Calculated properties

Calculations on BaSrYTaO6 (I-4) with DFT-LDA (remark: doubtful: it includes the strain energy of another functional's geometry) yield a mixing energy relative to Ba2YTaO6 and Sr2YTaO6 in the I4/m structure of 5.687 meV per atom.